{"compound": "CsScSi2O5(OH)2", "space_group": "P21", "method": "r2SCAN+rVV10", "net spin moment [Bohr magnetons per atom]": 0.00}
{"compound": "Cs2PtTe2", "space_group": "Immm", "method": "r2SCAN+rVV10", "cell volume per atom [Å³/atom]": 37.5}
{"compound": "ZnMnO2(OH)2", "space_group": "Pm", "method": "r2SCAN+rVV10", "theoretical density [g/cc]": 4.44, "signed distance to the hull of all other phases (positive above) [meV atom⁻¹]": 59, "E_coh [eV atom⁻¹]": 4.21}
{"compound": "PrRu2Al2B", "space_group": "P4/mmm", "method": "PBE", "ΔH_f [eV atom⁻¹]": -0.61}